Calculated properties

## BrFeHO [C2/m]
r²SCAN+rVV10 results
total magnetic moment per atom: 0.00 μB/atom

## ScHfIr8 [Amm2], no spin
r2SCAN results
heat of formation: -0.59 eV/atom

## Fe2(NH2)F5 [C2]
r²SCAN+U results
largest atom-resolved magnetic moment: 4.01 Bohr magnetons
magnetization: 0.00 T
energy of the lowest non-ferromagnetic order relative to the ferromagnetic state: -163 meV per magnetic atom

## KLaSiS4 [P21]
r2SCAN results
bulk elastic modulus: 22 GPa